[HSE06 ΔSCF on r²SCAN geometries] m-ZrO₂, oxygen–hydrogen defect pair (Oᵢ–Hᵢ), charge -1, atom: Zr with 8 O at 2.07 to 2.34 Å, 2.2 Å from the defect (remark: such values missed their lab check, which had only other elements): Zr 3d binding energy shift with respect to the pristine bulk = -0.30 eV